## Cs2GeCS (space group P-6m2), (11-20) surface, 3.6 Å film
MACE-MPA-0 (machine-learned potential) results
remark: doubtful: the cells may differ in a second way, such as a distortion that only some of them made, so their differences needn't come from the stated change
surface energy: -0.1 J/m^2

## hcp Mg(0001) surface, 20.6 Å film
DFT-PBEsol results
surface energy: 0.6 J/m^2
lab value: Mg (P63/mmc): mean surface energy 0.79 J/m²

## rutile MnF2(001) surface (space group P4_2/mnm), 6.6 Å film
DFT-PBEsol results
remark: not the ground state
surface energy: 0.6 J/m^2

## Fe2RhCo (space group Cmcm), (001) surface, 4.1 Å film
DFT-PBE results
surface energy: 2.0 J/m^2

## theta-Al2O3 (space group C2/m), (100) surface, 5.8 Å film
MACE-MPA-0+D3(BJ) (machine-learned potential) results
surface energy: 0.9 J/m^2
lab value: Al2O3 (phase not stated): mean surface energy 0.9 J/m²

## Co2NiSi6 (space group Immm), (100) surface, 7.5 Å film
DFT-PBE results
remark: doubtful: it includes the strain energy of another functional's geometry
surface energy: 1.6 J/m^2

## In2CS(11-20) surface (space group P3m1), 7.6 Å film
PET-MAD-S 1.6 (machine-learned potential) results
surface energy: 0.8 J/m^2

## AlGa4Sb5(100) surface (space group Imm2), 8.7 Å film
DFT-PBEsol results
surface energy: 0.6 J/m^2

## S(001) surface (space group Cmmm), 15.5 Å film
DFT (r2SCAN) results
remark: doubtful: it includes the strain energy of another functional's geometry
surface energy: 0.0 J/m^2

## orthorhombic FeB4(010) surface, 5.3 Å film
WC results
remark: doubtful: it includes the strain energy of another functional's geometry
surface energy: 4.0 J/m^2

## CrB-type YGe(010) surface (space group Cmcm), 16.1 Å film
SevenNet-l3i5 (machine-learned potential) results
surface energy: 0.7 J/m^2

## Al4PAs2Sb(11-20) surface (space group R3m), 8.2 Å film
AM05 results
remark: doubtful: it includes the strain energy of another functional's geometry
surface energy: 0.7 J/m^2